α-cristobalite SiO2 cut along the (101) plane and hydroxylated to 4.9 Q³ Si–OH groups per nm², etch step (*O)SiF3 + HF(g) + NH3(g) → *OH + NH3(g) + SiF4(g) (HF breaking the last Si-O back bond, with NH3 as the proton's relay), 1.63 nm² cell
functional: r2SCAN+rVV10
remark: not checked against measurements; a proton is already shared or passed in the adsorbed state
co-adsorption energy of both molecules before reaction (negative if bound): -1.87 eV

β-Si3N4(0001) with NH2 and NH coverages of 6.0 and 6.0 nm⁻², etch step (*N)2SiF2 + HCl(g) + NH3(g) → (*N)SiClF2 + *NH + NH3(g) (HCl breaking the Si-N back bond, with NH3 as the proton's relay; once the site has reacted with 1 HF; the site also has a dative bond to *NH2), 1.50 nm² cell
functional: rev-vdW-DF2//r2SCAN+rVV10
remark: not checked against measurements; a proton is already shared or passed in the adsorbed state
co-adsorption energy of both molecules before reaction (negative if bound): -1.59 eV